DFT results

formula  space group  system  theory  remark  result  expt.
tetragonal MoO3  P4/nmm  -  DFT (PBE)  -  formation energy -1.96 eV/atom  MoO3 (orthorhombic, Pnma): formation enthalpy = -745 kJ/mol (298 K)
Hf3SnSe8  P-3m1  sheet, 2 layers  r²SCAN+rVV10  -  work function φ 6.09 eV  -
Bi2S3  -  sheet  DFT (PBEsol)  -  IP 6.37 eV  -
FePt2Ni  Pmmm  (110) surface, 4.3 Å film  EAM (force field)  doubtful  γ_surf 2.39 J m-2  -
tetragonal Cd2SSe  P-4m2  -  DFT-LDA  -  elastic stiffness c44 23.24 GPa; Voigt-Reuss-Hill Poisson ratio ν_VRH 0.382; aggregate compressional wave velocity V_P 3.997 km s⁻¹; v_t (polycrystal) 1.747 km s⁻¹; Θ_D (elastic) 198.9 K  -
monoclinic TiNbMoSi6  P2  -  DFT (PBEsol)  -  computed electronic band gap 0.00 eV  -
cubic TaW3  Fm-3m  -  EAM (force field)  -  Θ_D (elastic) 346.3 K  -
trigonal WMoS2Se2  P3m1  neutral selenium vacancy defect (v_{Se}) (site 3 of 4), 36-atom cell, from the pure elements  MACE-MPA-0+D3(BJ) (machine-learned potential)  -  energy of formation 2.62 eV  -
monoclinic AgAl  P2/m  (100)-oriented surface, 8.6 Å film  DFT (PBE)  -  mean density of states in a window of roughly ±0.2 eV centred on E_F 0.408 states/eV per atom  -
NaPt3B  P6/mmm  neutral Na vacancy (14-fold site), 30-atom cell, from the pure elements  r²SCAN+D3(BJ)-ATM  -  energy of formation 1.83 eV  -
delafossite PtCoO2  -  (11-20)-oriented surface, 8.4 Å film  PET-OMat-S (machine-learned potential)  -  γ_surf 1.36 J m-2  -
tetragonal TaNb3Co8  P-4m2  hafnium dopant on a niobium site (Hf_{Nb}) (next to 12 Co and 4 Nb), 1 in 6  DFT-LDA  -  mean density of states in a window of roughly ±0.4 eV centred on E_F 1.396 states/eV per atom  -
triclinic Pt5S2Se8  P1  vanadium dopant on a platinum site (site 1 of 5), 1 in 10  rVV10  -  unit-cell edge length a 3.764 Å; cell length b 5.218 Å; lattice constant c 16.39 Å; average distance from the impurity site to the 6 nearest atoms 2.545 Å; change in average atomic volume 0.244 %  -
In2GaAl3P3As3  Cm  -  WC  -  computed minimum direct energy gap 1.364 eV  -
beta-MgCl2  -  nanosheet, 2 layers  r2SCAN meta-GGA  -  electron affinity χ 1.92 eV  -
trigonal CdMg3Zn2Se6  P3m1  -  vdW-DF-cx  -  formation energy -0.93 eV/atom  -